| crystal | space group | method | remark | result |
|---|---|---|---|---|
| Ru2CrV5 | I4/mmm | DFT (r2SCAN) | - | reflectivity (450 nm) 60 %; reflectivity (550 nm) 59 %; reflectivity (633 nm) 58 %; reflectivity (650 nm) 58 % |
| Mg2FeCo3 | R-3m | DFT (r2SCAN) | metallic, and in good metals electrons carry most of the heat | Pugh's ratio B/G 1.80; vl 6.03 km s⁻¹; transverse sound velocity 3.41 km s⁻¹; mean sound velocity vm 3.79 km s⁻¹; characteristic Debye temperature Θ 473 K; κ_min 1.3 W/m·K |
| tungsten phosphide | P-6m2 | DFT (r2SCAN) | - | imaginary part of the interband dielectric function at 3 eV 15; imaginary part of the interband dielectric function at 5 eV 13 |
| VZnBaF7 | P2_1/c | r²SCAN+U | - | number of electrons in occupied 5p states per Ba atom 6.0; mean energy of the filled barium 5p states measured from the valence band edge -11.36 eV; number of electrons in occupied 3d states per Zn atom 10; mean energy of the filled zinc 3d states measured from the valence band edge -4.95 eV; number of electrons in occupied 3d states per V atom 2.9; mean energy of the filled vanadium 3d states measured from the valence band edge -2.30 eV |
| Co3VNb2 | P6_3/mmc | DFT (r2SCAN) | - | density of electronic states at εF 0.94 per eV per atom |
| Fr2NaBi | P63/mmc | DFT (r2SCAN) | - | r2SCAN-calculated gap in the absence of spin-orbit effects 0.21 eV |
| Au3Pd2Ca | P6/mmm | DFT (r2SCAN) | - | number of electrons in occupied 4d states per Pd atom 9.6; band center ε_4d − EF of occupied Pd states -2.18 eV; number of electrons in occupied 5d states per Au atom 9.7; band center ε_5d − EF of occupied Au states -4.38 eV |
| MgAg2SiS4 | I-42m | hybrid DFT (HSE06) | - | calculated bandgap 2.64 eV |